Simulation summary

crystal & space group & theory & mean atomic volume [Å³ per atom] \\
\hline
Nb3W2 & I4/mmm & GGA-PBEsol & 16.7 \\
AgZrPd$_{2}$ intermetallic & #194 & vdW-DF-cx & 17.5 \\